- LiYAgP2 (No. 47), +2% uniaxial strain parallel to [010]: DFT-PBE mean density of states in a window of roughly ±0.2 eV centred on EF 0.358 states/eV per atom
- InAlAsSb (No. 156): DFT (LDA) (remark: doubtful) mean density of states in a window of roughly ±0.2 eV centred on EF 0.043 states/eV per atom
- PtNi3GeSi3 (Pm): DFT-PBEsol mean density of states in a window of roughly ±0.2 eV centred on EF 0.288 states/eV per atom
- TaNbCN (No. 156): DFT-PBEsol mean density of states in a window of roughly ±0.2 eV centred on EF 0.506 states/eV per atom, Fermi-surface average of vF 3.740 10⁵ m/s
- W4Mo3 (No. 69), +0.5% (001) biaxial strain: DFT-PBEsol mean density of states in a window of roughly ±0.2 eV centred on EF 0.533 states/eV per atom, E_strain 1.144 meV per atom, mean in-plane stress (negative in compression) 2.577 GPa
- TiMoS4 (No. 6): PBE+D3(BJ) mean density of states in a window of roughly ±0.2 eV centred on EF 0.574 states/eV per atom
- HgBi3 (Pm-3m): DFT (LDA) mean density of states in a window of roughly ±0.2 eV centred on EF 0.634 states/eV per atom
- bcc tantalum metal, pressure: 2 GPa: DFT-r2SCAN mean density of states in a window of roughly ±0.2 eV centred on EF 1.242 states/eV per atom, Fermi-surface average of vF 6.245 10⁵ m/s, modulus of rigidity (Hill average) 72.02 GPa, Hill-averaged Young's modulus 194.0 GPa, stiffness matrix element C11 290.8 GPa, stiffness matrix element C12 171.4 GPa; vs measured: Ta (Im-3m) at ambient pressure: shear modulus = 70 GPa; Ta (bcc, Im-3m) at ambient pressure: Young's modulus = 186.2 GPa, C11 = 260.2 GPa (298 K); Ta (cubic, Im-3m) at ambient pressure: C12 = 157 GPa (single crystal, 298 K, adiabatic)